We ran r²SCAN with a full core hole on an O atom (neighbours Ga at 1.81 Å (which has 4 O), Ga at 1.82 Å (4 O), Zn at 2.00 Å (4 O); 2.37 Å from the defect) at an O vacancy (charge +2; the missing O was bonded to 1 In, 1 Ga and 1 Zn; nearest metals Zn at 2.0 Å, In at 2.3 Å, Ga at 2.5 Å, Zn at 3.1 Å and In at 3.3 Å) in amorphous InGaZnO4 (cooled at 270 K/ps) (remark: such values missed their lab check; a learned potential made the glass) and found that its O K-edge XAS onset shift vs. the same atom in the defect-free structure is 0.23 eV and its defect-induced shift of the same atom's O K-edge absorption centroid is 0.20 eV.